Formula, System, Method, Remark, Result
interfacial Ge in the Mo(110)/Ti-TiN(111) coincidence interface (Ti-terminated TiN), "areal solute density 1/0.98 nm⁻², commensurate 14:13 surface cells, θ = 0.8°, ε(TiN) = 0.2%, -2.7%", r²SCAN, "this method missed its lab check; an idealized interface, with no sites tried inside the TiN", "change in ideal work of separation per segregant atom, Rice-Wang thermodynamic model, segregant on the Mo fracture surface (negative if embrittling) -1.02 eV; ΔW_sep (solute on the Mo fracture surface) -0.17 J/m^2"
Ru at the Σ3 symmetric tilt boundary with (112) boundary plane and [1-10] tilt axis in fcc Ir, area per solute atom of 0.72 nm², RPBE, only its sign in r2SCAN was checked against measurements, "ΔW_sep per solute atom (Rice-Wang), solute at the most stable site of either fracture surface, negative for embrittlement -0.06 eV"
W substituting for Ti at the coincidence interface of C54 TiSi2(001) with Si-terminated 3C-SiC(111), "interfacial area of 0.59 nm² per solute, 3:7 surface-cell matching, rotated 10.7°, strains of 1.6% and 1% applied to SiC, a the shortest and c the longest lattice axis", r²SCAN, "this method missed its lab check; an idealized interface, with no sites tried inside the SiC", "change in ideal work of separation per segregant atom, Rice-Wang thermodynamic model, segregant on the TiSi2 fracture surface (negative if embrittling) 0.12 eV; change in work of separation per unit area, solute on the TiSi2 fracture surface 0.03 J/m^2"
W substituting for Al at the coincidence interface of Al-terminated θ-CuAl2(001) with O-terminated α-quartz SiO2(0001), "one solute atom per 1.08 nm², matched at 3:5 surface cells, rotated by 15°, SiO2 strained by 3.5% and -0.4%", RPBE, "the same calculation in r2SCAN missed its lab check; an idealized interface, with no sites tried inside the SiO2; the partner has distorted; the conductor would break within itself first; the fracture surfaces are metastable; the bare oxygen-rich face may have a lower form", "change in ideal work of separation per segregant atom, Rice-Wang thermodynamic model, segregant on the CuAl2 fracture surface (negative if embrittling) 0.13 eV"
Cu substituting for Ti at the Σ5 (210)[001] symmetric tilt grain boundary in rock-salt TiN, area per solute atom of 0.80 nm², RPBE, not checked against measurements, "ΔW_sep per solute atom (Rice-Wang), solute at the most stable site of either fracture surface, negative for embrittlement -0.46 eV"
S_Mo substitutional defect at the coincidence-site interface of tetragonal-phase MoSi2(110) and N-terminated WC-structured TaN(0001), "areal solute density 1/0.71 nm⁻², commensurate 4:9 surface cells, θ = 0.1°, ε(TaN) = 2.8%, 2.5%", GGA-PBEsol, "the same calculation in r2SCAN missed its lab check; an idealized interface, with no sites tried inside the TaN; the fracture surfaces are metastable", "change in ideal work of separation per segregant atom, Rice-Wang thermodynamic model, segregant on the MoSi2 fracture surface (negative if embrittling) -3.37 eV"
Ti substituting for Sc at the coincidence interface of Al3Sc(111) with Si-terminated 3C-SiC(111), "areal solute density 1/1.16 nm⁻², commensurate 4:13 surface cells, θ = 13.9°, ε(SiC) = 4.1%, 4.1%", GGA-PBEsol, "the same calculation in r2SCAN missed its lab check; an idealized interface, with no sites tried inside the SiC; the conductor would break within itself first", "change in ideal work of separation per segregant atom, Rice-Wang thermodynamic model, segregant on the Al3Sc fracture surface (negative if embrittling) 0.58 eV"
"C (interstitial) at the Al3Sc/TiN coincidence interface ((111)∥(111), N-terminated TiN)", "areal solute density 1/0.87 nm⁻², commensurate 1:4 surface cells, θ = 0°, ε(TiN) = -3.4%, -3.4%", RPBE, "the same calculation in r2SCAN missed its lab check; an idealized interface, with no sites tried inside the TiN; the conductor would break within itself first", "change in ideal work of separation per segregant atom, Rice-Wang thermodynamic model, segregant on the TiN fracture surface (negative if embrittling) -0.85 eV"
Ag at the Σ5 (210)[001] symmetric tilt grain boundary in bcc W, one solute atom per 0.90 nm², r²SCAN, only its sign was checked against measurements, "ΔW_sep per solute atom (Rice-Wang), solute at the most stable site of either fracture surface, negative for embrittlement -2.00 eV; solute-induced change in work of separation, with the solute at its most stable site on either fracture surface -0.36 J/m^2"
P_Mo substitutional defect at the metastable tetragonal MoSi2(110)∥α-quartz SiO2(0001) coincidence interface with O-terminated quartz, "areal solute density 1/1.59 nm⁻², commensurate 9:7 surface cells, θ = 19°, ε(SiO2) = 4.4%, 4%", GGA-PBEsol, "the same calculation in r2SCAN missed its lab check; an idealized interface, with no sites tried inside the SiO2; the partner has distorted; the clean interface may be only metastable; the conductor would break within itself first; the fracture surfaces are metastable; the bare oxygen-rich face may have a lower form", "change in ideal work of separation per segregant atom, Rice-Wang thermodynamic model, segregant on the MoSi2 fracture surface (negative if embrittling) -0.17 eV"
Pb at the Σ5 (310)[001] symmetric tilt grain boundary in bcc Mo, one solute atom per 0.78 nm², GGA-PBEsol, only its sign in r2SCAN was checked against measurements, "ΔW_sep per solute atom (Rice-Wang), solute at the most stable site of either fracture surface, negative for embrittlement -2.98 eV"
Ni at the coincidence interface of Ru(0001) with Si-terminated 3C-SiC(111), "one solute atom per 0.76 nm², matched at 4:3 surface cells, rotated by 30°, SiC strained by 1.4% and 1.4%", RPBE, "the same calculation in r2SCAN missed its lab check; an idealized interface, with no sites tried inside the SiC", "change in ideal work of separation per segregant atom, Rice-Wang thermodynamic model, segregant on the Ru fracture surface (negative if embrittling) 0.06 eV"
"Ti in place of Ni at the NiAl(110) / TaN(0001) (WC-type, Ta-terminated) coincidence interface", "areal solute density 1/1.51 nm⁻², commensurate 13:20 surface cells, θ = 16.1°, ε(TaN) = 1.5%, -0.6%", RPBE, "the same calculation in r2SCAN missed its lab check; an idealized interface, with no sites tried inside the TaN; the conductor would break within itself first", "change in ideal work of separation per segregant atom, Rice-Wang thermodynamic model, segregant on the NiAl fracture surface (negative if embrittling) 0.30 eV"
Mo at the coincidence interface of Rh(111) with cubic (3C) SiC(111) terminated by Si, "areal solute density 1/0.75 nm⁻², commensurate 4:3 surface cells, θ = 30°, ε(SiC) = 0.7%, 0.7%", r²SCAN, "this method missed its lab check; an idealized interface, with no sites tried inside the SiC; the conductor would break within itself first", "change in ideal work of separation per segregant atom, Rice-Wang thermodynamic model, segregant on the Rh fracture surface (negative if embrittling) -0.28 eV; ΔW_sep (solute on the Rh fracture surface) -0.06 J/m^2"
interstitial nitrogen at the metastable variant of the coincidence interface of θ-phase CuAl2(001) with Al termination and TaN(0001) with the WC structure and Ta termination, "areal solute density 1/1.08 nm⁻², commensurate 3:15 surface cells, θ = 15°, ε(TaN) = 0.1%, -3.7%", GGA-PBEsol, "the same calculation in r2SCAN missed its lab check; an idealized interface, with no sites tried inside the TaN; the clean interface may be only metastable; it's nearly two separate defects in one place; may depend strongly on the coverage; the conductor would break within itself first; the fracture surfaces are metastable", "change in ideal work of separation per segregant atom, Rice-Wang thermodynamic model, segregant on the TaN fracture surface (negative if embrittling) -0.85 eV"
P at the coincidence interface of Cu(111) with Ti-terminated TiN(111), "one solute atom per 0.66 nm², matched at 4:3 surface cells, rotated by 30°, TiN strained by -2.4% and -2.4%", r²SCAN, "this method missed its lab check; an idealized interface, with no sites tried inside the TiN; the conductor would break within itself first", "change in ideal work of separation per segregant atom, Rice-Wang thermodynamic model, segregant on the TiN fracture surface (negative if embrittling) -1.20 eV; change in work of separation per unit area, solute on the TiN fracture surface -0.29 J/m^2"